At the rev-vdW-DF2 level, the loss of one F atom from adsorbed SiFI to the Ni/Si-terminated NiSi(111) surface, leaving SiI* and F* shows a F-Si distance in the transition state (breaking bond) of 2.21 Å, a magnitude of the transition state's imaginary frequency (rigid slab) of 123 cm-1, a net Bader charge on the adsorbate in the transition state of -0.72 e and a zero-point correction to the forward barrier of -0.02 eV.
According to rev-vdW-DF2, the decomposition of adsorbed SiF to F and Si adatoms over silicon-terminated PtSi(011) (lattice constants ordered b < a < c) has a F-Si distance in the transition state (breaking bond) of 1.80 Å, a magnitude of the transition state's imaginary frequency (rigid slab) of 150 cm-1, a net Bader charge on the adsorbate in the transition state of 0.05 e and a zero-point correction to the forward barrier of -0.04 eV.
At the rev-vdW-DF2 level, SiHF2(ads) → SiHF(ads) + F(ads) on Si-terminated RhSi(011) (MnP type, axes b < a < c) shows a F-Si distance in the transition state (breaking bond) of 1.98 Å, a magnitude of the transition state's imaginary frequency (rigid slab) of 88 cm-1, a net Bader charge on the adsorbate in the transition state of -0.20 e and a zero-point correction to the forward barrier of -0.02 eV.
At the rev-vdW-DF2 level, surface decomposition of SiCl2F* to SiCl2* + F* on the Si termination of NbSi2(10-12) (remark: the saddle has no imaginary mode on a rigid slab) shows a F-Si distance in the transition state (breaking bond) of 2.05 Å, a net Bader charge on the adsorbate in the transition state of -0.79 e and a zero-point correction to the forward barrier of -0.02 eV.